According to PET-MAD-S 1.6 (machine-learned potential), ordered GaP$_{0.5}$Sb$_{0.5}$ (R3m, rhombohedral) has a volume of 24 Å³ per atom.
According to r2SCAN meta-GGA, WCd$_{2}$ZnN$_{4}$ (Pc, monoclinic) ((001) biaxial strain, ε = +0.75%) has a reciprocal of the direction-averaged inverse hole effective mass of 1.278 mₑ, an energy relative to the unstrained structure of 0.909 meV/atom and a half-trace of the in-plane stress tensor (compression negative) of 1.438 GPa.
According to DFT-LDA, ordered Al$_{0.25}$Ga$_{0.75}$Bi (P$\bar{4}$3m, cubic) (remark: doubtful: it includes the strain energy of another functional's geometry) has a ΔH$_{f}$ of 0.1 eV atom⁻¹.
At the CHGNet 0.3.0 (machine-learned potential) level, AlV$_{4}$C$_{3}$ MAX phase ((0001) biaxial strain, ε = +1.5%) shows an energy relative to the unstrained structure of 3.816 meV/atom and a half-trace of the in-plane stress tensor (compression negative) of 3.896 GPa.
At the GGA-PBE level, ordered Sc$_{0.5}$In$_{0.25}$Ga$_{0.25}$N (P3m1, trigonal) (at the lattice parameters of Sc$_{2}$InAlN$_{4}$) shows an electron band mass of 0.21 mₑ.
At the r2SCAN meta-GGA level, RuTiBa$_{2}$O$_{6}$ (P4/mmm, tetragonal) ((001) biaxial strain, ε = -2%) shows a computed electronic band gap of 0.0 eV.
According to GGA-PBEsol, WMg (Cmmm, orthorhombic) ((001) plane strained biaxially by +1.5%, remaining dimensions unchanged) has an average nearest-neighbor distance of 2.738 Å, a smallest first-neighbour distance of magnesium of 2.738 Å and a d$_{max}$ from Mg to its first coordination shell of 3.394 Å.
According to HSE06@PBE, beta-Si3N4 (P63/m) (+3.6% uniaxial strain along [1-100], other dimensions held) has a computed min. direct gap of 5.798 eV. As measured, unstrained Si3N4 (γ, spinel, Fd-3m) has a band gap of 5.05 eV (direct).
At the TPSS level, Ti$_{4}$CN$_{3}$ (Pm$\bar{3}$m, cubic) shows a mean density of states in a window of roughly ±0.2 eV centred on E$_{F}$ of 0.360 states/eV per atom.
At the GGA-PBEsol level, NiPdFeMn (P4mm, tetragonal) shows a volume of 12 Å³ per atom.
At the GGA-PBEsol level, ZrCrN2 (P4/mmm) (+2.25% biaxial strain in the (001) plane, other dimensions held) shows a mean density of states in a window of roughly ±0.2 eV centred on E$_{F}$ of 0.384 states/eV per atom, a mean carrier speed at the Fermi energy of 5.386 10⁵ m/s, a spin polarisation near the Fermi level of 28.27 %, a largest atomic spin magnetic moment of 2.646 μ_B, an energy relative to the unstrained structure of 18.54 meV/atom and a half-trace of the in-plane stress tensor (compression negative) of 12.33 GPa.
At the r2SCAN+D3(BJ) level, ordered Zr$_{0.5}$Ti$_{0.5}$Cl$_{4}$ (P2, monoclinic) ((001) biaxial strain, ε = +1%) shows a computed min. direct gap of 2.807 eV.